Calculations on lead manganese oxide (PbMn$_2$O$_6$) [P$\bar{3}$1m, No. 162] with r2SCAN+rVV10 yield a volume of 10.6 Å³ per atom.